## (11$\bar{2}$0) Sr$_{2}$PdZn surface (R3m), 4.4 Å thick layer
PBEsol results
density of states within about 0.2 eV of the Fermi energy: 0.408 states/eV per atom

## (0001) Mg$_{2}$Ga surface (P6$_{3}$/mmc), 14.4 Å thick layer
v2-sregTM results
density of states within about 0.2 eV of the Fermi energy: 0.390 states/eV per atom

## (100) LaInO surface (P4/nmm), 4.0 Å thick layer
HSE06 results
remark: doubtful
density of states within about 0.2 eV of the Fermi energy: 0.413 states/eV per atom

## Ca2Cu2Ga (Immm), (100) surface, 6.3 Å film
r2SCAN+D3(BJ)-ATM results
remark: doubtful
density of states within about 0.2 eV of the Fermi energy: 0.556 states/eV per atom

## (100) LaPdSn$_{2}$ surface (Cmcm), 6.7 Å thick layer
PBEsol results
density of states within about 0.2 eV of the Fermi energy: 0.901 states/eV per atom

## ScGeTe$_{4}$ (Cmc2$_{1}$), 2D sheet, 1-layer slab
LDA results
density of states within about 0.2 eV of the Fermi energy: 0.430 states/eV per atom

## NbPd$_{2}$, film with its surfaces parallel to the (010) planes, ≈10 Å thick, Pd → Pt substitution at the outermost Pd sites
HSE12 results
density of states within about 0.2 eV of the Fermi energy: 0.513 states/eV per atom

## Ta5Ru (P4/mmm)
r²SCAN results
density of states within about 0.2 eV of the Fermi energy: 0.693 states/eV per atom

## (101) Sc$_{2}$Sb surface (P4/nmm), 14.7 Å thick layer
HSE06 results
density of states within about 0.2 eV of the Fermi energy: 0.717 states/eV per atom

## (001) TaNbC$_{2}$ surface (I4$_{1}$/amd), 6.7 Å thick layer
r²SCAN results
density of states within about 0.2 eV of the Fermi energy: 0.341 states/eV per atom

## AgCuTeO (P4/nmm)
PBEsol results
remark: doubtful
density of states within about 0.2 eV of the Fermi energy: 0.597 states/eV per atom

## (11$\bar{2}$0) Mg$_{2}$Pd$_{4}$AuBi surface (R$\bar{3}$m), 9.1 Å thick layer
r2SCAN+SOC results
density of states within about 0.2 eV of the Fermi energy: 0.402 states/eV per atom

## (110) Ti$_{3}$MoNi$_{2}$ surface (P4/mmm), 6.6 Å thick layer
r2SCAN+rVV10 results
density of states within about 0.2 eV of the Fermi energy: 1.135 states/eV per atom

## (001) SrPtIn surface (P2$_{1}$3), 10.5 Å thick layer
PBEsol results
density of states within about 0.2 eV of the Fermi energy: 0.494 states/eV per atom

## MgSc$_{4}$Ag (P4/mmm)
PBEsol results
density of states within about 0.2 eV of the Fermi energy: 1.897 states/eV per atom
shear modulus (VRH average): 24.54 GPa
VRH-averaged elastic modulus E: 64.64 GPa
second-order elastic constant C$_{11}$: 86.18 GPa
second-order elastic constant C$_{12}$: 33.75 GPa
second-order elastic constant C$_{13}$: 55.04 GPa

## (10$\bar{1}$0) Sr$_{2}$PtIn$_{6}$ surface (P$\bar{3}$m1), 17.1 Å thick layer
HSE06 results
remark: doubtful
density of states within about 0.2 eV of the Fermi energy: 0.448 states/eV per atom

## (110) TiTa$_{4}$Mo$_{5}$ surface (P4/mmm), 9.0 Å thick layer
PBEsol results
density of states within about 0.2 eV of the Fermi energy: 0.934 states/eV per atom

## (10$\bar{1}$0) Y$_{3}$CuAl$_{3}$Ge$_{2}$ surface (P$\bar{6}$2m), 6.0 Å thick layer
HSE06 results
density of states within about 0.2 eV of the Fermi energy: 0.199 states/eV per atom

## (001) orthorhombic perovskite CaRuO$_{3}$ surface, 5.3 Å thick layer
r2SCAN+rVV10 results
density of states within about 0.2 eV of the Fermi energy: 0.260 states/eV per atom
spin polarisation near the Fermi level: -99.97 %

## (100) Zr$_{2}$Al$_{3}$ surface (Fdd2), 11.9 Å thick layer
N12 results
density of states within about 0.2 eV of the Fermi energy: 0.681 states/eV per atom

## Y$_{2}$Pt$_{4}$InGa (P$\bar{3}$m1)
v2-sregTM results
density of states within about 0.2 eV of the Fermi energy: 0.519 states/eV per atom

## Au2Cu3 (R-3m)
PBEsol results
density of states within about 0.2 eV of the Fermi energy: 0.303 states/eV per atom
shear modulus (VRH average): 46.33 GPa
VRH-averaged elastic modulus E: 126.2 GPa
second-order elastic constant C$_{11}$: 216.3 GPa
second-order elastic constant C$_{12}$: 117.4 GPa
second-order elastic constant C$_{13}$: 110.0 GPa

## (010) Pd$_{3}$Sb$_{2}$ surface (Ibam), 16.3 Å thick layer
LDA results
density of states within about 0.2 eV of the Fermi energy: 0.429 states/eV per atom

## (100) PtPd$_{4}$Bi surface (C2/m), 9.3 Å thick layer
MS0 results
density of states within about 0.2 eV of the Fermi energy: 0.759 states/eV per atom